## Cs2NaFe3O6 in C2
r²SCAN results
heat of formation: -1.76 eV/atom

## Ti3P in Pm-3n
r²SCAN results
incompressibility: 142 GPa

## LuC in Pm-3m
r²SCAN results
volume: 18.4 Å^3/atom

## K2Au7Zn3 in P-6m2
r²SCAN results
volume: 20.7 Å^3/atom

## Cu2GaTe2I in I-4m2
r2SCAN+rVV10 results
incompressibility: 52 GPa

## Li2Ru in Ibam
r2SCAN+rVV10 results
maximum local magnetic moment: 0.57 μB
magnetic polarization J: 0.00 T
magnitude of the spin polarization at the Fermi level: 0.0 %
energy of the lowest non-ferromagnetic order relative to the ferromagnetic state: -6.2 meV per magnetic atom

## zinc blende MnO
r²SCAN results
heat of formation: -1.91 eV/atom
expt.: MnO (cubic, Fm-3m): formation enthalpy -385 kJ/mol (298 K)

## Nb6O13 in C2/m, no spin
r²SCAN results
crystallographic density Dx: 4.89 g/cm^3
E_coh: 6.75 eV/atom
density of states at the Fermi level: 0.336 per eV per atom

## Mn3Pd7O20 in P2/m
r2SCAN+U results
computed energy gap: 0.68 eV

## K4Au5Bi in C2/m
r²SCAN results
heat of formation: -0.36 eV/atom

## Rb2NiP2 in Cmcm
r2SCAN+rVV10 results
volume: 26.2 Å^3/atom

## α-La2S3
an optimally tuned hybrid (PBE-based, with a spin-orbit correction) results
computed Eg,dir − Eg,fund (OT hybrid functional): 0.00 eV